Simulation summary

With Meep, on r2SCAN+rVV10 with the gap of HSE06, we obtain for LaAcO2Te in Pmmn a metalens zone efficiency at 532 nm of 66 %. Calculations on tetragonal Ba4HfTi3O12 in I4mm with Meep, on r2SCAN with the gap of HSE06 yield a metalens zone efficiency at 532 nm of 42 %. Calculations on monoclinic La2TiTaO3N3 in Pc with Meep, on r2SCAN with the gap of HSE06 yield a metalens zone efficiency at 532 nm of 80 %. With Meep, on r2SCAN with the gap of HSE06, we obtain for beta-TeO2 in Pbca a metalens zone efficiency at 532 nm of 44 %. With Meep, on r2SCAN with the gap of HSE06, we obtain for SrHg3Ti4O12 in Im-3 a metalens zone efficiency at 532 nm of 69 %. With Meep, on r2SCAN with the gap of HSE06, we obtain for La2ZrTiO4N2 in P21 a metalens zone efficiency at 532 nm of 68 %. With Meep, on r2SCAN with the gap of HSE06, we obtain for trigonal SiC in P-3m1 a metalens zone efficiency at 532 nm of 68 %. With Meep, on r2SCAN with the gap of HSE06, we obtain for ZnAl2S4 in Fd-3m a metalens zone efficiency at 532 nm of 59 %. Calculations on monoclinic SrYTiN3 in C2/c with Meep, on r2SCAN with the gap of HSE06 yield a metalens zone efficiency at 532 nm of 68 %. With Meep, on r2SCAN with the gap of HSE06, we obtain for OI-TiO2 in Pbca a metalens zone efficiency at 532 nm of 68 %. With Meep, on r2SCAN with the gap of HSE06, we obtain for Ruddlesden-Popper Sr2TiO4 in I4/mmm a metalens zone efficiency at 532 nm of 33 %. Calculations on monoclinic HfTiNb4O8N4 in P2_1 with Meep, on r2SCAN with the gap of HSE06 yield a metalens zone efficiency at 532 nm of 80 %. Calculations on tetragonal Zn2SiSe4 in I-4 (gap: G0W0, wavelength: 532, pitch: 239, height: 266) with Meep, on r2SCAN+rVV10 with the gap of G0W0 from r2SCAN yield a metalens zone efficiency at 532 nm of 68 %. Calculations on triclinic WSb2O6 in P-1 with Meep, on r2SCAN with the gap of HSE06 yield a metalens zone efficiency at 532 nm of 55 %. Calculations on orthorhombic Li3Ba2AgTe4 in Pmc2_1 with Meep, on r2SCAN with the gap of HSE06 yield a metalens zone efficiency at 532 nm of 73 %. With Meep, on r2SCAN+rVV10 with the gap of HSE06, we obtain for tetragonal ZnB2Se4 in I-42m a metalens zone efficiency at 532 nm of 38 %. With Meep, on r2SCAN+rVV10 with the gap of HSE06, we obtain for monoclinic Ti2O3(TeO3) in P2_1/c a metalens zone efficiency at 532 nm of 54 %.